At the DFT (LDA) level, BeHgS$_{2}$ (P$\bar{4}$m2, No. 115) shows a formation energy per atom of -0.7 eV/atom.
According to DFT-PBEsol, Pt$_{7}$Sb (Fm$\bar{3}$m, No. 225) has a formation energy per atom of -0.1 eV/atom.
According to MACE-MPA-0 (machine-learned potential), BaMg$_{4}$ (I4/mmm, No. 139) has a formation energy per atom of 0.0 eV/atom.
According to vdW-DF-cx, NbIr (P4/mmm, No. 123) has a formation energy per atom of -0.6 eV/atom.
At the PET-OMat-S (machine-learned potential) level, TiMoVC$_{2}$ (R3m, No. 160) shows a formation energy per atom of -0.5 eV/atom.
According to DFT-PBEsol, RhCuAl$_{2}$ (P4/mmm, No. 123) has a formation energy per atom of -0.7 eV/atom.
According to PET-OMAD-S (machine-learned potential), CaRh2Ge2 (I4/mmm) has a formation energy per atom of -0.8 eV/atom.
According to DFT-PBE, PdPtGe (I$\bar{4}$m2, No. 119) has a formation energy per atom of -0.4 eV/atom.
According to DFT-PBEsol, ordered In$_{0.25}$Al$_{0.75}$As (P$\bar{4}$3m, No. 215) has a formation energy per atom of -0.4 eV/atom.
At the DFT-PBEsol level, TiAgAl2 (I-4m2) shows a formation energy per atom of -0.2 eV/atom.
According to optB88-vdW, Lu$_{3}$InC (Pm$\bar{3}$m, No. 221) has a formation energy per atom of -0.6 eV/atom.
According to DFT-PBEsol, Sr$_{4}$H$_{4}$Br$_{3}$Cl (I4mm, No. 107) has a formation energy per atom of -1.5 eV/atom.
At the DFT-PBEsol level, NbV$_{3}$Fe$_{4}$Sb$_{4}$ (P$\bar{4}$3m, No. 215) shows a formation energy per atom of -0.3 eV/atom.
According to DFT-PBEsol, Be$_{5}$Co (F$\bar{4}$3m, No. 216) has a formation energy per atom of -0.2 eV/atom.
According to PET-OMAD-S (machine-learned potential), In2GaN3 (P-3m1) has a formation energy per atom of 0.1 eV/atom.
According to WC, AlB$_{2}$P$_{2}$As (I$\bar{4}$m2, No. 119) has a formation energy per atom of -0.2 eV/atom.